Calculated properties

formula & space group & system & functional & remark & vertical optical ionization energy, electron to the conduction band, initial charge state 0 [eV] & vertical emission energy for radiative hole capture at charge state 0 [eV] \\
\hline
4H-SiC & P63mc & Si on C's site next to interstitial F, on the hexagonal site of C, net spin 0 μB at charge +1 and 1 μB at charge 0, in a metastable form at charge +1 & HSE06 & one charge is never the lowest (negative U); such energies were too low in their lab check & 2.79 & 0.35 \\